Computed values

Within PBE0, Al3GaN5Y in No. 44 (ε_biax = +0.5% in the (100) plane) is found to have a calculated energy gap of 3.91 eV.